According to PBEsol on r²SCAN+rVV10 geometries, an unsupported 4-cation-layer (011) slab cleaved from ferroelectric o-HfO2 (Pca21) (polar axis: c, cell area: 37 Å², adsorbed H2O: 3 per face, H⁺ moved from positive to negative face: 1) (remark: not checked against measurements; some molecules are loosely bound and turn easily; sensitive to the arrangement of H) has an E_vac(P+ face) − E_vac(P− face) of -0.18 eV.